First-principles data

V3AgS6 (R-3) by PBEsol -> lowest optical phonon at the zone centre (negative if imaginary) 49.53 cm⁻¹
Cd7 Se8 Y1 (Fmm2, no. 42), dopants close together by HSE12s (remark: doubtful: it includes the strain energy of another functional's geometry) -> interaction energy of the pair (negative for attraction) 0.900 eV